First-principles data

SrMnO2 (space group C2/m) was studied in r²SCAN+U, where its maximum local moment m_max equals 4.06 Bohr magnetons, its μ0M equals 0.00 T and its energy change from FM to the most stable non-FM ordering equals -84.2 meV per magnetic atom.
Na3Ni2OsO6 (space group C2/m) was studied in r2SCAN (remark: the magnetic order is undecided), where its maximum local moment m_max equals 1.58 Bohr magnetons, its μ0M equals 0.00 T and its energy change from FM to the most stable non-FM ordering equals -45 meV per magnetic atom.
Within r2SCAN, Mn3PdB4 (space group Pm) is found to have a maximum local moment m_max of 2.73 Bohr magnetons, a μ0M of 0.00 T, an unsigned degree of spin polarisation at EF of 0.0 % and an energy change from FM to the most stable non-FM ordering of -10 meV per magnetic atom.
TlCrHfSe4 (space group P2/m) was studied in r2SCAN, where its maximum local moment m_max equals 2.94 Bohr magnetons, its μ0M equals 0.00 T and its energy change from FM to the most stable non-FM ordering equals -8 meV per magnetic atom.